DFT results

* hydroxylated α-Al2O3(0001) surface with 15.3 bridging OH groups per nm², O atom (in C4H10O2Sb; bonded to C and Sb; accepting an H bond from O; one of 2 alike) of the adsorbed product of the step O-H* + Sb(OEt)3 → O-Sb(OEt)2* + EtOH, coverage 0.73 per nm²: r²SCAN ΔSCF on r²SCAN+rVV10 geometries (remark: its lab check passed, but had no case like this; the product may have lower forms) initial-state contribution to the substrate-referenced oxygen 1s binding-energy shift 1.22 eV
* (101) surface of α-cristobalite SiO2 with a single-silanol density of 4.9 nm⁻², surface O atom (bonded to Si, and to Sb of the adsorbate; 0.4 Å below the adsorbate-free surface's top heavy atom) beside the adsorbed product of the step O-H* + SbI3 → O-SbI2* + HI, coverage 0.61 per nm²: r²SCAN ΔSCF on r²SCAN+rVV10 geometries (remark: its lab check passed, but had no case like this; the product may have lower forms) initial-state contribution to the substrate-referenced oxygen 1s binding-energy shift -0.16 eV
* bare wurtzite ZnO(10-10) surface, O atom (bonded to Mo) of intact adsorbed MoO2Cl2, coverage 0.75 per nm²: r²SCAN ΔSCF on r²SCAN+rVV10 geometries (remark: not checked against measurements; partly dissociated, with a bond stretched by over 18%; at best metastable, as a reacted form is lower) initial-state component of the O 1s binding energy shift with respect to O bound to Mo in gaseous MoO2Cl2 -0.34 eV
* hydroxyl-covered hexagonal La2O3(0001) bearing 10.0 OH groups per square nanometer, surface O atom (bonded to H and 2 La, and to Zr of the adsorbate; level with the adsorbate-free surface's top heavy atom) beside the adsorbed product of the step O-H* + O-Zr(NEtMe)3* → (O)2Zr(NEtMe)2* + HNEtMe (earlier: Zr(NEtMe)4 binds at O-H and loses NEtMe as HNEtMe), coverage 0.83 per nm²: r²SCAN ΔSCF on r²SCAN+rVV10 geometries (remark: its lab check passed, but had no case like this; one of several forms of this termination; the surface is metastable, as it has a lower form; the substrate's O line converged slowly; the product may have lower forms) initial-state contribution to the substrate-referenced oxygen 1s binding-energy shift 1.42 eV